Simulation summary

We ran r2SCAN+rVV10 on NbGaGe (niobium gallium germanide) (P3$_2$12) and found that its ρ$_{calc}$ is 8.04 g/cc, its E$_{coh}$ is 4.94 eV/atom and its density of states at the Fermi level is 0.402 per eV per atom.
When Ge$_{15}$Ni$_{16}$Te (Pm) is calculated with r2SCAN, the ρ$_{calc}$ is 8.03 g/cc, the formation energy with respect to competing phases is 57 meV/atom, the E$_{coh}$ is 4.42 eV/atom and the density of states at the Fermi level is 0.33 per eV per atom.
We ran r2SCAN on Zr2HfC2Te (P6_3/mmc) and found that its ρ$_{calc}$ is 8.78 g/cc, its formation energy with respect to competing phases is 45 meV/atom, its E$_{coh}$ is 6.89 eV/atom and its density of states at the Fermi level is 0.17 per eV per atom.
When 1T-Se$_2$Ti (P$\bar{3}$m1) is calculated with r2SCAN+D4, the ρ$_{calc}$ is 5.10 g/cc, the formation energy with respect to competing phases is -42 meV/atom and the density of states at the Fermi level is 0.16 per eV per atom. Measurements on Se2Ti (P-3m1) find a density of 5.26 g/cm³ (hexagonal).
We ran r2SCAN+rVV10 on Rb$_2$PtTe$_2$ (rubidium platinum telluride) (Immm) and found that its ρ$_{calc}$ is 5.98 g/cc, its formation energy with respect to competing phases is -54 meV/atom and its E$_{coh}$ is 3.48 eV/atom.
We ran r2SCAN on Cd3In2Sn3O12 (P21/m) and found that its ρ$_{calc}$ is 7.58 g/cc, its formation energy with respect to competing phases is 36 meV/atom and its E$_{coh}$ is 4.25 eV/atom.
When HLuO$_2$ (Amm2) is calculated with r2SCAN, the ρ$_{calc}$ is 7.78 g/cc, the formation energy with respect to competing phases is 171 meV/atom and the E$_{coh}$ is 5.75 eV/atom.
We ran r2SCAN on Bi$_5$Fe$_{10}$Mn$_4$Si$_4$ (Cmmm) and found that its ρ$_{calc}$ is 8.67 g/cc, its formation energy with respect to competing phases is 285 meV/atom, its E$_{coh}$ is 3.80 eV/atom and its density of states at the Fermi level is 0.41 per eV per atom.
When La$_2$AlP$_3$ (lanthanum aluminum phosphide) (Pnma) is calculated with r2SCAN, the ρ$_{calc}$ is 4.66 g/cc, the formation energy with respect to competing phases is 40 meV/atom and the E$_{coh}$ is 5.03 eV/atom.
When the Mg-Ni-Sn compound Mg$_9$Ni$_7$Sn$_8$ (F$\bar{4}$3m) is calculated with r2SCAN, the ρ$_{calc}$ is 5.63 g/cc, the formation energy with respect to competing phases is 68 meV/atom, the E$_{coh}$ is 3.29 eV/atom and the density of states at the Fermi level is 0.49 per eV per atom.
We ran r2SCAN on AlNdO$_{12}$Pb$_2$SrTi$_3$ (C2/c) and found that its ρ$_{calc}$ is 7.14 g/cc and its formation energy with respect to competing phases is 35 meV/atom.
When Ca$_{12}$H$_4$O$_{20}$Si$_3$ (P$\bar{4}$2c) is calculated with PBEsol, the ρ$_{calc}$ is 3.16 g/cc.
When Ti$_3$Si$_2$ (titanium silicide) (P6$_3$mc) is calculated with LDA, the ρ$_{calc}$ is 4.56 g/cc, the formation energy with respect to competing phases is 21 meV/atom and the density of states at the Fermi level is 0.68 per eV per atom.
When Th2HfSnC2 (P63/mmc) is calculated with PBEsol, the ρ$_{calc}$ is 11.11 g/cc, the formation energy with respect to competing phases is 116 meV/atom and the density of states at the Fermi level is 0.43 per eV per atom.
We ran r2SCAN on Al$_3$V$_3$O$_8$ (aluminum vanadium oxide) (R3m) and found that its ρ$_{calc}$ is 4.41 g/cc, its formation energy with respect to competing phases is 20 meV/atom and its E$_{coh}$ is 6.30 eV/atom.
When CoB (Cmcm) is calculated with r2SCAN, the ρ$_{calc}$ is 7.58 g/cc, the E$_{coh}$ is 5.73 eV/atom and the density of states at the Fermi level is 0.299 per eV per atom. Measurements on CoB (orthorhombic, Pnma) find a density of 7.25 g/cm³.
We ran r2SCAN on LaPt2B (P4/nmm) and found that its ρ$_{calc}$ is 12.41 g/cc, its E$_{coh}$ is 6.16 eV/atom and its density of states at the Fermi level is 0.296 per eV per atom.
We ran r2SCAN+rVV10 on LiAuSc$_6$I$_{12}$ (lithium gold scandium iodide) (R$\bar{3}$) and found that its ρ$_{calc}$ is 5.10 g/cc, its formation energy with respect to competing phases is -8 meV/atom and its E$_{coh}$ is 3.73 eV/atom.
We ran r2SCAN on La11Rh4In9 (Cmmm) and found that its ρ$_{calc}$ is 7.39 g/cc, its formation energy with respect to competing phases is -27 meV/atom, its E$_{coh}$ is 4.36 eV/atom and its density of states at the Fermi level is 0.70 per eV per atom.
We ran revTPSS on Pt4Ag4Ga (C2/m) and found that its ρ$_{calc}$ is 14.57 g/cc and its density of states at the Fermi level is 0.36 per eV per atom.
When O$_4$PbSe (I4$_1$/amd) is calculated with r2SCAN+rVV10, the ρ$_{calc}$ is 6.15 g/cc, the formation energy with respect to competing phases is 49 meV/atom and the E$_{coh}$ is 3.91 eV/atom. Measurements on O4PbSe (monoclinic, P21/c) find a density of 6.48 g/cm³ (X-ray diffraction).
We ran r2SCAN on ScV$_7$O$_{19}$ (scandium vanadium oxide) (P6$_3$mc) and found that its ρ$_{calc}$ is 2.32 g/cc, its formation energy with respect to competing phases is 32 meV/atom and its E$_{coh}$ is 5.95 eV/atom.
When Sr$_2$Sc$_5$O$_9$ (strontium scandium oxide) (C2/m) is calculated with r2SCAN, the ρ$_{calc}$ is 4.55 g/cc, the E$_{coh}$ is 6.65 eV/atom and the density of states at the Fermi level is 0.078 per eV per atom.
When BiCuS2 (Pnma) is calculated with r2SCAN+rVV10, the ρ$_{calc}$ is 6.48 g/cc, the formation energy with respect to competing phases is -3 meV/atom and the E$_{coh}$ is 3.58 eV/atom. Measurements on BiCuS2 (Pnma) find a density of 6.38 g/cm³ (emplectite, 298 K).
We ran r2SCAN on Au$_3$Ti$_6$N$_4$ (gold titanium nitride) (P$\bar{3}$1m) (NSP calculation) and found that its ρ$_{calc}$ is 9.48 g/cc, its E$_{coh}$ is 5.78 eV/atom and its density of states at the Fermi level is 0.64 per eV per atom.
When Hf$_2$Zr$_2$Pb$_3$B$_3$ (hafnium zirconium lead boride) (P3m1) is calculated with r2SCAN, the ρ$_{calc}$ is 10.31 g/cc, the formation energy with respect to competing phases is 150 meV/atom, the E$_{coh}$ is 5.62 eV/atom and the density of states at the Fermi level is 0.41 per eV per atom.
We ran r2SCAN on Cu2Ti6O13 (C2/m) and found that its ρ$_{calc}$ is 3.87 g/cc, its formation energy with respect to competing phases is 37 meV/atom and its E$_{coh}$ is 6.36 eV/atom.
We ran r2SCAN on the Ni-Pd compound Ni$_3$Pd$_2$ (R$\bar{3}$m) and found that its ρ$_{calc}$ is 10.23 g/cc, its formation energy with respect to competing phases is 78 meV/atom, its E$_{coh}$ is 4.35 eV/atom and its density of states at the Fermi level is 0.86 per eV per atom.
When Ta$_2$NiAs (tantalum nickel arsenide) (P2$_1$/m) is calculated with r2SCAN, the ρ$_{calc}$ is 13.59 g/cc, the formation energy with respect to competing phases is 29 meV/atom, the E$_{coh}$ is 6.28 eV/atom and the density of states at the Fermi level is 0.47 per eV per atom.
We ran r2SCAN on the V-W-In compound VW$_8$In (R3m) and found that its ρ$_{calc}$ is 16.93 g/cc, its formation energy with respect to competing phases is 158 meV/atom, its E$_{coh}$ is 6.97 eV/atom and its density of states at the Fermi level is 0.37 per eV per atom.
We ran r2SCAN on Al$_2$Se$_3$ (aluminum selenide) (P6$_1$) and found that its ρ$_{calc}$ is 3.81 g/cc and its E$_{coh}$ is 3.96 eV/atom. Experimentally, Al2Se3 (defect wurtzite, P63mc) has a density of 3.91 g/cm³. Experimentally, Al2Se3 (phase not stated) has a cohesive energy of 3.93 eV per atom (heats of formation).
When PoRu$_4$Te$_7$ (R3) is calculated with r2SCAN+rVV10, the ρ$_{calc}$ is 9.32 g/cc, the formation energy with respect to competing phases is 8 meV/atom and the E$_{coh}$ is 4.23 eV/atom.